The band of the symmetric N-H stretch of weakly hydrogen-bonded NH2 bonded to Hf and Si (one mode per cell) at the reacting site after the step N-H* + HfCl4 → N-HfCl3* + HCl on α-cristobalite SiO2(101) with 4.9 NH2 per nm² (1.6 nm² cell) was studied in r²SCAN+rVV10 (remark: not checked against measurements; one of several forms of this termination; the product may have lower forms), where its infrared intensity (per cell, field normal to the surface) equals 1.1 km/mol.

The band of the skeletal bend at CH bonded to two C and Ru (mixed with the bend of CH bonded to two C and Ru; skeletal bend at Ru bonded to five C and four W; the higher in wavenumber of 2 such; 2 modes per cell) at the reacting site after the step RuCp2 → Ru(C5H5)* + C5H5* on bare W(110) (1.1 nm² cell) was studied in r²SCAN+rVV10 (remark: not checked against measurements; the product may have lower forms), where its infrared intensity (per cell, field normal to the surface) equals 0.3 km/mol.

The band of the skeletal bend at CH bonded to two C and Co (mixed with the antisymmetric Co-C stretch of CH bonded to two C and Co; 2 modes per cell) at the reacting site after the step CoCp(CO)2 → Co(C5H5)(CO)* + CO* on clean (0001) surface of ruthenium (in-plane cell area of 1.0 nm²) was studied in DFT (PBEsol) (remark: not checked against measurements; the product may have lower forms), where its infrared intensity (per cell, field normal to the surface) equals 2.5 km/mol.

The band of the bend of OH bonded to three Al (the higher in wavenumber of 2 such; 3 modes per cell) at the reacting site before the step O-H* + SiMe3(NMe2) → O-SiMe3* + HNMe2 on hydroxyl-covered α-Al₂O₃(1-102) with terminal OH at 4.1/nm² and bridge-bonded OH at 4.1/nm² (in-plane cell area of 1.2 nm²) was studied in rev-vdW-DF2 (remark: not checked against measurements), where its infrared intensity (per cell, field normal to the surface) equals 5.0 km/mol.